lanthanum niobate (LaNbO4) (space group I41/a, no. 88), +0.75% isotropic strain within the (001) plane by GGA-PBE → total energy per atom referenced to zero strain 1.003 meV per atom, average in-plane stress (tensile positive) 1.638 GPa
KEuHfWO6 (space group F-43m, no. 216) by PW91+U → total magnetic moment per atom 0.70 μ_B/atom
GdNi4Ga4Al4 (space group I4/mmm, no. 139) by PBE+U → lattice parameter a 8.638 Å, lattice parameter c 5.072 Å
In3AlN4 (space group Pm, no. 6), at the lattice parameters of In3GaN4 by HSE → theoretical lowest direct bandgap 1.228 eV